Compound & Space group & Case & Functional & Lattice thermal conductivity (κl) along [100] [W m-1 K-1] & Lattice contribution to the b-axis thermal conductivity [W m-1 K-1] & Lattice thermal conductivity along the c axis [W m-1 K-1] \\
\hline
Na₂CaP₄O₁₂ & P4/nbm & at 600 K & r2SCAN & 1.7 & 1.7 & 1.6 \\